According to r2SCAN, a Ga atom (bonded to 4 O; 3.10 Å from the defect) at an O vacancy (charge +2; the missing O was bonded to 3 Ga; nearest metals Ga at 2.2 Å, Ga at 2.6 Å, Ga at 2.6 Å, Ga at 3.1 Å and Ga at 3.2 Å) in In-Ga-O in the amorphous phase (In:Ga at. ratio 1:2) (remark: not checked against measurements; a learned potential made the glass; includes a lasting rearrangement of the glass; without the cell's charged background, about 0.2 eV higher per unit of positive charge; with the core hole its sign may differ) has an initial-state Ga 1s binding-energy shift (relative to its element's mean in the defect-free film) of 0.22 eV and an initial-state Ga 1s binding-energy shift (relative to the same atom without the defect) of 0.07 eV.

At the r2SCAN level, a Ga atom (bonded to 5 O and 1 H; to 4 O without the defect; 1.80 Å from the defect) at interstitial H (charge -1; as H on metal; nearest metals Ga at 1.7 Å, Ga at 1.8 Å, Ga at 2.6 Å, Ga at 2.9 Å and Ga at 3.2 Å) in Ga2O3 (amorphous) (remark: not checked against measurements; a learned potential made the glass; usually not the lowest form at this charge; without the cell's charged background, about 0.2 eV higher per unit of positive charge; with the core hole its sign may differ) shows an initial-state Ga 1s binding-energy shift (relative to its element's mean in the defect-free film) of -0.34 eV and an initial-state Ga 1s binding-energy shift (relative to the same atom without the defect) of -0.48 eV.